Calculated properties

| formula | method | result |
|---|---|---|
| −1.5% strained Rh/Ru/Ir(111) at 50 °C | VASP (RPBE) | mean d-band energy -1.94 eV; minimum exchange energy with the second layer 0.40 eV; adsorption energy (ΔE_ads) for CO -1.37 eV; adsorbate–substrate stretch frequency of on-top CO 458 cm⁻¹ |
| Rh3Au/Ru(0001) at +1.5% strain, 120 °C | Our DFT code (PBE) | mean d-band energy -1.88 eV; minimum exchange energy with the second layer 0.57 eV; adsorption energy (ΔE_ads) for CO -1.69 eV; ν_C–O (on-top CO) 2024 cm⁻¹; CO surface coverage 0.50 ML |
| Pt3Rh/Pd/Au(111) at +2% strain, 50 °C | Our DFT code (PBE) | mean d-band energy -1.81 eV; minimum exchange energy with the second layer -0.21 eV; adsorption energy (ΔE_ads) for CO -2.25 eV; adsorbate–substrate stretch frequency of on-top CO 521 cm⁻¹; ν_C–O (on-top CO) 2030 cm⁻¹ |
| ruthenium on rhenium (0001) at 100 °C under an applied strain of −2% | VASP (RPBE) | mean d-band energy -1.39 eV; minimum exchange energy with the second layer 0.36 eV; adsorption energy (ΔE_ads) for CO -1.50 eV; CO surface coverage 0.50 ML |
| −1% strained Pt/Os/Pd(111) at 150 °C | RPBE | mean d-band energy -2.70 eV; minimum exchange energy with the second layer 0.45 eV; adsorption energy (ΔE_ads) for CO -1.27 eV |
| Pt/Cu/Ru(0001) at −0.2% strain, 190 °C | VASP (RPBE) | mean d-band energy -2.16 eV; minimum exchange energy with the second layer -0.07 eV; adsorption energy (ΔE_ads) for CO -0.918 eV; adsorbate–substrate stretch frequency of on-top CO 438 cm⁻¹; ν_C–O (on-top CO) 2073 cm⁻¹ |
| Ir3Zn-covered Ir(111) subjected to +2% strain at T = 210 °C | VASP (RPBE) | mean d-band energy -1.75 eV; minimum exchange energy with the second layer -0.43 eV; adsorption energy (ΔE_ads) for CO -1.86 eV; adsorbate–substrate stretch frequency of on-top CO 506 cm⁻¹; ν_C–O (on-top CO) 2037 cm⁻¹ |
| Pt3Sn-covered Pt(111) subjected to −2% strain at T = 160 °C | Our DFT code (PBE) | mean d-band energy -2.41 eV; minimum exchange energy with the second layer 0.46 eV; adsorption energy (ΔE_ads) for CO -1.53 eV; adsorbate–substrate stretch frequency of on-top CO 496 cm⁻¹ |
| Cu/Rh/Ru(0001) surface (T = 0 °C) | Our DFT code (PBE) | mean d-band energy -2.10 eV; minimum exchange energy with the second layer 0.80 eV; adsorbate–substrate stretch frequency of on-top CO 419 cm⁻¹; CO surface coverage 0.50 ML |